With LAK, we obtain for interstitial H in a stack of monoclinic HfO2(010) between TiN(001) electrodes (4.2 Å from the electrode's outer plane at interface 1, in the monoclinic HfO2, 9.4×10¹³ per cm²) (remark: one site in one model; includes another atom's leaving its site; includes a wider rearrangement of the stack; only one void was searched; not checked against measurements) a defect formation energy for electrons exchanged with the electrode Fermi level, with respect to H2 molecules of -2.54 eV.
Calculations on lanthanum incorporated in place of zirconium in an orthorhombic Hf0.5Zr0.5O2 thin-film stack contacted on both sides by TiN(111) (2.5 Å from the electrode's outer plane at interface 1, at a site bonded to 6 O, 6.3×10¹³ per cm²) with LAK (remark: one site in one model; far spins add noise; not checked against measurements) yield an E_form at the electrode EF vs. dhcp La and hcp Zr of -0.53 eV.
With LAK, we obtain for an N vacancy in a stack of monoclinic ZrO2(010) between TiN(001) electrodes with 5.5 more O per nm² (interface 1, electrode-side interfacial plane, coordination 5 Ti, 9.2×10^13 cm^-2) (remark: one site in one model; the defect moves or rebonds away from this site; includes a wider rearrangement of the stack; not checked against measurements) a defect formation energy for electrons exchanged with the electrode Fermi level, with respect to N2 molecules of -0.64 eV.